{"formula": "cubic BaZrO₃", "sg": "Pm-3m", "xc": "revTPSS", "computed largest spacing between adjacent energy levels near the Fermi level [eV]": 3.272, "computed electronic gap between occupied and empty levels [eV]": 3.272, "observed": "band gap 5.3 eV (cubic perovskite)"}
{"formula": "TiMo₃Se₃Te₅", "sg": "P1", "case": "neutral Ti on the Mo site (Ti_Mo) (next to 1 Se and 5 Te), 24-atom supercell, elemental reference states", "xc": "r²SCAN+rVV10", "ΔEf [eV]": -0.6}
{"formula": "Ac₂VAlO₆", "sg": "Fm-3m", "case": "Pb substituting for Al (Pb_Al), 1/4 substitution", "xc": "r2SCAN", "lattice parameter a [Å]": 7.949, "mean dopant–neighbour distance over the 6 closest atoms [Å]": 2.061, "change in average atomic volume [%]": 4.776}
{"formula": "CoSnF6", "sg": "R-3", "xc": "HSE06", "maximum local spin moment [μ_B]": 2.736}